DFT results

mBJ predicts that YScGaN<sub>3</sub> (Imm2) has a theoretical smallest direct gap of 2.531 eV.
DFT-PBEsol gives ZnY (Pm-3m) (on the lattice of MgY) a mean distance to the nearest neighbour of 3.254 Å and a mean distance from the Zn site to its 8 nearest neighbours of 3.254 Å.
PBE+D3(BJ) predicts that MoReTe<sub>4</sub> (P-6m2) (under 3 GPa pressure) has a density of states within about 0.2 eV of the Fermi level of 0.579 states/eV per atom.
DFT-r2SCAN gives PdHgPb4 (I422) (-2% uniaxial strain along [001]) a density of states within about 0.2 eV of the Fermi level of 0.393 states/eV per atom, an energy relative to the unstrained cell of 1.631 meV/atom and a uniaxial stress, positive in tension of -0.989 GPa.